Task: estimate the r²SCAN result for Pb2Cd2SnS5 (R3m).
Answer: average electron effective mass 0.22 m0

Q: What does r²SCAN give for Hf5N5O2 (C2/m) (-1.5% uniaxial strain along [010]) (remark: doubtful)?
A: The strain energy is 4.500 meV/atom.